DFT results

| Crystal | Symmetry | System | Method | Remark | Result |
|---|---|---|---|---|---|
| gas-phase reaction NbF5 + H2O → NbF4(OH) + HF | - | - | transition-state theory on ωB97M(2)//PBE0-D3(BJ) | not checked against measurements; the saddle lies below the separated products; the barrier from the reactants' complex may be much higher | log10 of the reaction frequency per molecule (s⁻¹) in 100 Pa of co-reactant at 200 °C 1.4; log10 of the reaction frequency per molecule (s⁻¹) in 100 Pa of co-reactant at 300 °C 1.7; log10 of the reaction frequency per molecule (s⁻¹) in 100 Pa of co-reactant at 400 °C 1.9 |
| anatase titanium dioxide | I4₁/amd, tetragonal | substitutional aluminum impurity at the titanium site complexed with an interstitial hydrogen atom, charge 0, atom: O with 1 H at 0.98 Å, 1 Al at 1.96 Å and 2 Ti at 2.10 to 2.22 Å, 1.0 Å from the defect | HSE06 ΔSCF on r²SCAN geometries | such values missed their lab check | O 1s core-level shift relative to the perfect crystal 1.79 eV |
| purple plague | Fm3̄m, cubic | Cl trapped at a vacancy of Au, Cl coordinated by 8 Al, vacancy formation energy included, Cl referenced to Cl₂ gas and removed Au to elemental Au | RPBE on rescaled r²SCAN geometries | not checked against measurements | dissolution energy neglecting zero-point vibrations 2.81 eV |
| monoclinic hafnium oxide | - | substitutional boron impurity at the hafnium site, total magnetization (μB): 1 for q = 0, 0 for q = -1 | HISS | it has rearranged away from the named sites | configuration-coordinate difference ΔQ between the q = 0 and q = -1 equilibrium geometries 3.25 amu^½ Å; max. atomic displacement, 0/-1 0.21 Å |
| gas-phase dissociative electron attachment e⁻ + Ga(CH2Ph)Cl2 → GaCl2⁻ + CH2Ph | - | - | r²SCAN-D4//ωB97X-D3(BJ) | not checked against measurements | 0 K thermochemical threshold energy -0.54 eV |
| one Cd atom on free-standing monolayer 1H-WSe2 with two Se vacancies, one in each face and as close as they can be | - | - | RPBE on r²SCAN+rVV10 geometries | the same calculation in r2SCAN+rVV10 missed its lab check | binding energy at the most stable site, relative to the free atom (positive = bound) -0.18 eV; transition-state energy relative to the isolated atom, for passage through the sheet 3.96 eV; relative energy of the deepest site (zero: adatom on pristine sheet) 0.04 eV; saddle-point energy for permeation through the sheet, relative to an adatom on the pristine sheet 3.81 eV |
| monoclinic HfO2(010) between Pt(111) electrodes | - | Pt atom (bonded to 9 Pt at 2.72 to 2.94 Å; in the electrode's outer plane) in a stack | DFT-r2SCAN | one small model of the interface | ground-state Bader charge of Pt -0.16 e |
| NH₃* on Si-terminated IrSi(011) (axis setting b < a < c) | - | A = 1.57 nm² | optB88-vdW//rev-vdW-DF2 | not checked against measurements | mean adsorption energy (per adsorbate, negative for favorable adsorption) at a surface density of 0.6 nm⁻² -1.21 eV; mean adsorption energy (per adsorbate, negative for favorable adsorption) at a surface density of 2.5 nm⁻² -1.05 eV; mean adsorption energy (per adsorbate, negative for favorable adsorption) at a surface density of 3.8 nm⁻² -0.85 eV |
| silicon | Fd3̄m, cubic | interstitial Fe at the Frank partial of interstitial type, Burgers vector 1/3⟨111⟩, line along ⟨110⟩, fault plane (111), core structure: 5/7 ring, with every atom fourfold, one defect per 15.4 Å of line | dielectric-dependent r²SCAN hybrid on r²SCAN geometries | the same calculation in r2SCAN missed its lab check | binding energy to the dislocation in charge state +1 (positive = attractive) 0.59 eV |
| β-Si3N4 | P63/m | Sb on Si's site, charge +1, no free-carrier scattering, 1e20 defects/cm³, averaged over directions | PBEsol (partly with r²SCAN force constants) + T-matrix and Boltzmann transport | the same calculation in r2SCAN missed its lab check on dopants that give free carriers; the defect's scattering is probably a little low; may not be converged in the phonon mesh; this method makes the pure crystal's conductivity far too high | increase in inverse thermal conductivity at 300 K 11 m K/kW |
| O₃* decomposition to O₂* + O* over Ru(0001) in the presence of coadsorbed ethylcyclopentadienyl (EtCp) at 1.3 nm⁻² | - | A = 1.59 nm² | r²SCAN+rVV10//rev-vdW-DF2 | the same calculation in rev-vdW-DF2 missed its lab check on clean surfaces' barriers; no saddle, as the path falls straight to the products; a reactant or product has no intact minimum; further bonds break past the saddle | E_a,app along the proposed path (gas-phase reactant as reference) -4.03 eV |
| hydrogenated amorphous silicon carbonitride (SiCN:H) with 39% H (modelled as Si36N22C28H54) | - | one NH3 molecule, at one cell's lowest site, centred 2.35 Å from the nearest atom of the undisturbed glass, closest contact N to H 2.24 Å, at rest | r²SCAN+rVV10 | the glass is a bond-switching model | ω_harm of the guest (7th highest mode, fixed host) 240 cm^-1; ω_harm of the guest (8th highest mode, fixed host) 210 cm^-1; ω_harm of the guest (9th highest mode, fixed host) 110 cm^-1; ω_harm of the guest (10th highest mode, fixed host) 90 cm^-1; ω_harm of the guest (11th highest mode, fixed host) 90 cm^-1 |
| TaNCl₂* dissociation into TaCl₂* and N* on the N-terminated ε-TaN(101̄1) surface | - | - | rev-vdW-DF2 | this method missed its lab check; the saddle has no imaginary mode on a rigid slab | activation energy (E_a) relative to the adsorbed reactant state 1.59 eV |
| the gas-phase reaction Ir(EtCp)(cod) → Ir(cod) + EtCp | - | cod: 1,5-cyclooctadiene | PBE0-D3(BJ) | - | closest Ir···C distance to the leaving ligand in the undissociated reactant 2.200 Å; longest Ir-C bond length to the leaving ligand in the reactant 2.285 Å; Σ(Wiberg-Mayer bond orders) to the leaving ligand 1.24; total Bader charge of the departing ligand in the reactant complex -0.23 e; vertical electronic dissociation energy (unrelaxed fragments) 531 kJ mol⁻¹ |
| gaseous CuCp(PH3) | - | name: (cyclopentadienyl)(phosphine)copper | ωB97M-V//ωB97X-D3(BJ) | - | change in cation energy upon geometry optimization from the neutral structure -0.15 eV |
| aqueous-phase hydrolysis of the Sc-N linkage by water in the Sc(OH)₂(H₂O)-NHSc(OH)₂(H₂O) cluster representing ScN | - | pure-water hydrolysis, 3 explicit water molecules added | LC-ωPBE-D3(BJ)/SMD//B3LYP-D4 | this method missed its lab check; the change with temperature is unreliable; the metal has fewer neighbors than in many solids, so may react far more easily than its film; the metal may hold too few waters; ωB97M-V's barriers on metals are below measured ones; forms with a further bridge, which can be much lower, were left out | log10 of the reaction rate per bond in 1/s from the Eyring equation for pure water at 80 °C 4.8; log10 of the reaction rate per bond in 1/s from the Eyring equation for pure water at 160 °C 5.9 |
| a-In–Ga–Zn–O with cation ratio In:Ga:Zn = 1:2:1 | - | O atom (bonded to 3 Ga; 2.32 Å from the defect) at interstitial H (charge -1; as a hydroxyl; nearest metals In at 2.6 Å, Ga at 2.6 Å, In at 2.6 Å, Ga at 2.9 Å and Ga at 3.3 Å) | DFT-r2SCAN | not checked against measurements; a learned potential made the glass; metals trap two of the electrons, and in HSE06 such forms are almost never as stable as charge +1; includes a lasting rearrangement of the glass; without the cell's charged background, about 0.2 eV higher per unit of positive charge; with the core hole its sign may differ | initial-state ΔBE(O 1s) vs. the O mean in the defect-free film 0.26 eV; change in the atom's initial-state O 1s binding energy on introducing the defect 0.48 eV |
| Al | Fm-3m | randomly placed interstitial N atoms, 12.0 per 100 lattice sites | LDA on PBEsol geometries | - | g(E_F), electronic density of states per atom at the Fermi level 0.35 states/(eV atom) |
| gaseous CHI3⁻ | - | doublet, anion of: triiodomethane | ωB97X-D3(BJ) | - | minimum Hirshfeld spin population on any I atom 0.10; maximum Hirshfeld atomic spin population for I 0.38 |
| aluminum nitride | - | substitutional cobalt impurity at the aluminum site, defect conc. 1E20/cm³, zero charge, 4 unpaired e⁻, directional avg. | HSE06 (partly with r²SCAN force constants) + T-matrix and Boltzmann transport | the same calculation in r2SCAN missed its lab check; leaves out scattering by the defect's spin or reorientation | reduction in lattice thermal conductivity at 300 K 49 %; increase in inverse thermal conductivity at 300 K 2.8 m K/kW |
| capture of a free electron by vapor-phase VO₂(OH) with dissociation to VO₂⁻ + OH | - | - | PBE0-D3(BJ)//ωB97X-D3(BJ) | not checked against measurements | 0 K thermochemical threshold energy 2.46 eV |
| SiI₂N(CH₃)₂(ads) → SiIN(CH₃)₂(ads) + I(ads) on Si-terminated C54-phase TiSi₂(111) | - | - | r²SCAN+rVV10//rev-vdW-DF2 | the same calculation in rev-vdW-DF2 missed its lab check | activation energy (E_a) relative to the adsorbed reactant state 0.37 eV |
| intermetallic PdBe₁₂ | I4/mmm, tetragonal | r2SCAN-optimized geometry | r²SCAN + Boltzmann transport with a constant mean free path | not checked against measurements | three-axis-averaged transverse orbital Δρ/ρ(0) at Bℓ = 100 T nm (ℓ the mean free path) 1.5 %; three-axis-averaged transverse orbital Δρ/ρ(0) at Bℓ = 1000 T nm (ℓ the mean free path) 45 %; orbital Δρ_∥/ρ_0 averaged over three axes at Bℓ = 100 T·nm 0.36 %; orbital Δρ_∥/ρ_0 averaged over three axes at Bℓ = 1000 T·nm 8.2 % |
| gaseous ZnCl(acac)⁻ | - | doublet, anion of: (acetylacetonato)chlorozinc | ωB97X-D3(BJ) | - | Hirshfeld charge on Zn 0.51 e; Hirshfeld charge on Cl -0.45 e; Hirshfeld charge on the acac ligand -1.06 e; unpaired spin population on zinc from Hirshfeld analysis 0.01; unpaired spin population on chlorine from Hirshfeld analysis 0.00; Hirshfeld spin population on the acetylacetonato ligand 0.99 |